First-principles data

Within DFT (r2SCAN), an In DB (neighbors: 2 As, 1 O) near the Al₂O₃/InAs(001) interface (In-terminated InAs) (0.5 Å into the InAs from interface 2, the lower cation-terminated (001) face of InAs against Al2O3, Fermi level at the VBM of InAs, against H2 molecules) (remark: one site in one model; a nearby site is lower; a lower state of another sort isn't counted; not checked against measurements) is found to have a formation energy starting from the H-saturated site, charge state q = +1 of -0.68 eV.